Simulation summary

1. BaZnGa6 [P4/mmm]: r2SCAN ΔEf -0.3 eV per atom
2. Na3CeY2S6 [C2/m]: r2SCAN mean atomic volume 23 Å³ per atom
3. TaFe2Al5 [I4/mmm]: r2SCAN optical reflectivity R at 450 nm 50 %, optical reflectivity R at 550 nm 52 %, optical reflectivity R at 633 nm 53 %, optical reflectivity R at 650 nm 52 %
4. LiWCl6 [P1]: r2SCAN+U+rVV10 45 component of the elastic stiffness tensor in Voigt notation 0.5 GPa, 46 component of the elastic stiffness tensor in Voigt notation 1.1 GPa, 56 component of the elastic stiffness tensor in Voigt notation 1.5 GPa
5. Bi-2223 (Sr2Ca2Bi2Cu3O10): HSE06 calculated bandgap energy 0.0 eV
6. La4Cu5Sb8 [P4mm]: r2SCAN optical reflectivity R at 450 nm 51 %, optical reflectivity R at 550 nm 50 %, optical reflectivity R at 633 nm 50 %, optical reflectivity R at 650 nm 50 %
7. La3Rh2Al9 [Immm]: r2SCAN Fermi-level density of states 0.40 per eV per atom
8. ordered Hf0.75Ti0.25V2 [Cm]: r2SCAN average QTAIM atomic volume of Hf 16.7 Å^3, average QTAIM atomic volume of Ti 12.3 Å^3, average QTAIM atomic volume of V 16.6 Å^3
9. Mg3NiAg2 [P4/mmm]: r2SCAN Ni 3d partial density of states at the Fermi level per eV per Ni atom 0.73, Ag 4d partial density of states at the Fermi level per eV per Ag atom 0.028
10. Mn2FeSnO6 [P1]: r2SCAN+U electron DOS effective mass 3.2 m0, conduction band effective density of states Nc at 300 K 1.4e+20 cm^-3, separation between the lowest conduction band and the next one of the same spin 0.68 eV, energy distance to the bottom of the conduction band of opposite spin 1.34 eV, mh* 2.8 m0, density-of-states mass md* for holes 2.7 m0
11. MnPt4Cu3 [I4/mmm]: r2SCAN Mn 3d electron count per atom (filled states) 5.5, band center ε_3d − EF of occupied Mn states -2.92 eV, Pt 5d electron count per atom (filled states) 9.1, band center ε_5d − EF of occupied Pt states -3.16 eV, Cu 3d electron count per atom (filled states) 9.7, band center ε_3d − EF of occupied Cu states -2.39 eV
12. TbYCu2O4 [P-3m1]: r2SCAN ab-plane effective electron mass 0.75 m0, effective mass of electrons along the crystallographic c axis 0.91 m0